Within r²SCAN+D3(BJ), tetragonal AlAs₂Ga₂P (I4̄m2) (remark: doubtful: it includes the strain energy of another functional's geometry) is found to have an energy of formation of -0.51 eV per atom.